Task: estimate the r2SCAN result for neutral Fe on the Pd site (FePd) in L12 Pd3Fe (simulation box of 32 atoms).
Answer: density of states within about 0.4 eV of the Fermi level 0.673 states/eV per atom, spin polarisation near the Fermi level -45.04 %, net spin moment of the cell 38.33 μB and largest spin moment on one atom 3.538 μB

Task: estimate the PBEsol result for AuCd (R-3m).
Answer: density of states within about 0.4 eV of the Fermi level 0.284 states/eV per atom

Q: What does PBEsol give for a neutral Si vacancy (VSi) in Si2 Ta1 Ti1 (R-3m) (simulation box of 28 atoms)?
A: The density of states within about 0.4 eV of the Fermi level is 0.484 states/eV per atom.

Task: estimate the r2SCAN+D3(BJ) result for a neutral Pt vacancy (next to 1 S, 3 Se and 2 Te) in Pt3TeSSe4 (Cm) (27-atom cell) (remark: doubtful: the cell, or its vacuum, may be too small for this result).
Answer: density of states within about 0.4 eV of the Fermi level 0.171 states/eV per atom